Calculated properties

compound  case  method  remark  result
F-for-O substitution in amorphous In-Ga oxide with 2 In to every 1 Ga  parent site O, CN = 3: Ga (1.90 Å), In (2.03 Å), In (2.18 Å)  HSE  a learned potential made the glass; not checked against measurements; one site in one model  Fermi level, counted upwards from the conduction band minimum, at which the ion takes two electrons and parts into a neutral O vacancy and a distant ion (charge +1) 0.97 eV
the reaction CH3CH2I* → CH2CH2I* + H* on Mo(110) precovered with 2.3 (EtCp) per nm²  1.75 nm² cell  harmonic transition-state theory on r2SCAN+rVV10//rev-vdW-DF2  the same calculation in rev-vdW-DF2 missed its lab check on clean surfaces' barriers; the path may rise further; any barrier to entering the layer is left out; only an estimate, as no saddle converged; may be too fast, as any rise to the separated fragments isn't counted; a reactant or product has no intact minimum; further bonds break past the saddle  log10 γ (reaction probability per gas-phase collision with the surface, no blocking by the layer, 300 °C) -0.1
amorphous In-Ga-Zn oxide (In:Ga:Zn = 5:1:6)  O atom (bonded to 3 In; to 4 In without the defect; 2.75 Å from the defect) at an O vacancy with one H 2.7 Å away (charge -1; as H on metal; the missing O was bonded to 1 In, 1 Ga and 1 Zn; the metals nearest to the vacant site are Ga at 1.6 Å, Zn at 1.7 Å, In at 2.3 Å, Zn at 3.2 Å and Zn at 3.7 Å)  HSE06 on r2SCAN geometries  such values missed their lab check; a learned potential made the glass; it may ionize in a larger cell; metals trap two of the electrons, and in HSE06 such forms are almost never as stable as charge +1  ¹⁷O quadrupolar coupling constant C_Q 5.55 MHz
bond-breaking step Rh(CH₂CHCH₂)(CO)₂* → Rh(CH₂CHCH)(CO)₂* + H* on hydrogen-precovered rhodium (211), 11.2 H nm⁻²  A = 1.07 nm²  harmonic transition-state theory on RPBE//rev-vdW-DF2  the layer rearranges into a higher form than its reference, and a lower one may exist; may be too fast, as any rise to the separated fragments isn't counted  decadic logarithm of the forward rate coefficient in s⁻¹ at 200 °C 7.6; decadic logarithm of the forward rate coefficient in s⁻¹ at 300 °C 8.6; decadic logarithm of the forward rate coefficient in s⁻¹ at 400 °C 9.3; log10 γ (reaction probability per gas-phase collision with the surface, no blocking by the layer, 300 °C) -0.9
gas-phase ligand-exchange reaction NbBr₅ + SiH(CH₃)₃ → NbHBr₄ + SiBr(CH₃)₃  -  transition-state theory with Eckart tunneling on PW6B95-D3(BJ)//ωB97X-D3(BJ)  not checked against measurements  log10 k at 100 °C (high-pressure limit, k in cm³ molecule⁻¹ s⁻¹) -20.1; log10 k at 200 °C (high-pressure limit, k in cm³ molecule⁻¹ s⁻¹) -19.1; log10 k at 300 °C (high-pressure limit, k in cm³ molecule⁻¹ s⁻¹) -18.4; log10 k at 400 °C (high-pressure limit, k in cm³ molecule⁻¹ s⁻¹) -17.9
reaction of PtF₆ with HCOOH to form Pt(HCOO)F₅ and HF in the gas phase  -  transition-state theory with Eckart tunneling on ωB97M-V//ωB97X-D3(BJ)  this method missed its lab check on rates; overstated, as the saddle lies below the reactants; strong spin-orbit coupling is left out  common logarithm of the limiting high-pressure reaction probability per collision at 100 °C -0.7; common logarithm of the limiting high-pressure reaction probability per collision at 200 °C -1.2; common logarithm of the limiting high-pressure reaction probability per collision at 300 °C -1.5; common logarithm of the limiting high-pressure reaction probability per collision at 400 °C -1.6
the aqueous cleavage of the Si-O bond of SiF3-OTi(OH)3 (a cluster model of a silicate of Ti) by F⁻  3 further explicit waters, etchant at 1 mol/L, associative path  ωB97M-V/SMD//B3LYP-D4  this method missed its lab check; includes the metal's uptake of water; the metal may hold too few waters; forms with a further bridge, which can be much lower, were left out  ΔG_RC relative to isolated reactants (T = 25 °C) 3.1 kJ mol⁻¹; free energy of the Si–F bond-forming transition state TS1 relative to the isolated reactants at 25 °C 12.0 kJ mol⁻¹; relative Gibbs energy of intermediate 1 (adduct, 25 °C, separated reactants = 0) -22.6 kJ mol⁻¹; G_rel(TS2) at 25 °C (Si–O bond making, isolated reactants = 0) -0.6 kJ mol⁻¹; ΔG of the second intermediate vs. separated reactants (adduct, 25 °C) -18.6 kJ mol⁻¹; ΔG(TS3, H transfer) vs. separated reactants at 25 °C -12.3 kJ mol⁻¹
BaF2(111)  reaction Ba* + 2 F* + 2 HCOOH(g) → Ba vacancy + Ba(HCOO)2(g) + 2 HF(g) at a top Ba atom (originally bonded to 7 F), 1.48 nm² cell  RPBE//r2SCAN+rVV10  r2SCAN+rVV10 missed its lab check on which materials etch  overall reaction energy per removed atom 4.17 eV
Sb substituting for Si at the metastable form of the coincidence interface of Si-terminated NiSi2(111) with N-terminated TiN(111)  solute coverage 1 atom per 0.88 nm², 7:12 coincidence cell, 10.9° rotation, TiN strained -2.8% and -2.8%  RPBE  the same calculation in r2SCAN missed its lab check; an idealized interface, with no sites tried inside the TiN; the clean interface may be only metastable; the fracture surfaces are metastable; the conductor would break within itself first  Rice-Wang strengthening energy per solute atom (positive = strengthening, negative = embrittling), solute remaining on the TiN surface -1.65 eV
CH3 adsorbed on Al/Ni-terminated NiAl(110) precovered with 5.3 Al(CH3) per nm²  0.94 nm² cell  RPBE//rev-vdW-DF2  the same calculation in rev-vdW-DF2 missed its lab check on clean surfaces  energy of adsorption (negative = exothermic) -0.92 eV; change in adsorption energy relative to the clean surface (positive = weaker binding) 0.20 eV
amorphous ternary oxide containing indium and gallium in a mole ratio of 3 to 1  O atom (bonded to 4 In; 3.46 Å from the defect) at an O vacancy (charge 0; the missing O was bonded to 4 In; nearest metals In at 1.7 Å, In at 2.2 Å, In at 2.4 Å, In at 2.8 Å and In at 3.3 Å)  r²SCAN  such values missed their lab check; a learned potential made the glass; it may ionize in a larger cell  ¹⁷O quadrupolar coupling constant C_Q 2.21 MHz; EFG tensor asymmetry 0.64
amorphous In-Ga-Zn oxide (In:Ga:Zn = 1:2:1)  O atom (bonded to 3 Ga; 2.87 Å from the defect) at an O vacancy holding one H (charge -1; as H on metal; the missing O was bonded to 1 In and 2 Ga; nearest metals Ga at 1.9 Å, In at 2.0 Å, Ga at 2.5 Å, Zn at 2.7 Å and In at 3.1 Å)  LAK on r2SCAN geometries  such values missed their lab check; a learned potential made the glass; metals trap two of the electrons, and in HSE06 such forms are almost never as stable as charge +1; includes a lasting rearrangement of the glass  ¹⁷O quadrupolar coupling constant C_Q 4.89 MHz